| Crystal | Space group | Method | Result |
|---|---|---|---|
| Ti$_2$SSe$_3$ | P3m1 | PBE+D3(BJ) | density 5.084 g/cm³; mean distance to the closest neighbouring atom 2.496 Å; cell length a 3.446 Å; c 11.59 Å; Ti-site bond length averaged over the 6 nearest neighbours 2.509 Å |
| NbMo$_2$ intermetallic | Fmmm | DFT (PBEsol) | density 9.876 g/cm³; mean distance to the closest neighbouring atom 2.703 Å; cell length a 3.168 Å; lattice parameter b 4.511 Å; c 13.40 Å; Nb-site bond length averaged over the 8 nearest neighbours 2.763 Å |